Computed values

MgNiO₂ in P2/m was studied in r²SCAN+U, where its crystallographic density D_x equals 5.18 g/cm³ and its energy above the lowest-energy combination of other phases equals 8 meV atom⁻¹.